Task: estimate the r²SCAN with HSE06 band edges result for a F-for-O substitution in LaAlO3 [Cmcm, no. 63] (8f site at (0, 0.31, 0.09), most favorable growth conditions for the defect) (remark: further charges may be stable).
Answer: formation energy with Fermi level at valence band top (charge +1) -3.84 eV and formation energy with Fermi level at valence band top (charge -1) 6.62 eV

Task: estimate the r²SCAN with HSE06 band edges result for a F-for-O substitution in TiSnO4 [Cm, no. 8] (Wyckoff site 2a, x = 0.12, y = 0, z = 0.78) (remark: further charges may be stable).
Answer: zero phonon line (hole capture at charge 0) 3.11 eV, relaxation energy (hole capture at charge 0) 0.86 eV, mean phonon energy (hole capture at charge 0) 75 meV, lower bound on the Huang Rhys factor (hole capture at charge 0) 11.6, classical barrier to nonradiative capture (hole capture at charge 0) 1.47 eV and emission peak if radiative (hole capture at charge 0) 2.25 eV